Computed values

| compound | space group | system | method | remark | density of states within about 0.2 eV of the Fermi level [states/eV per atom] |
|---|---|---|---|---|---|
| TaMo6 | I4/mmm | (100) surface, 6.3 Å film | r2SCAN+SOC | doubtful: the cells may differ in a second way, such as a distortion that only some of them made, so their differences needn't come from the stated change | 0.940 |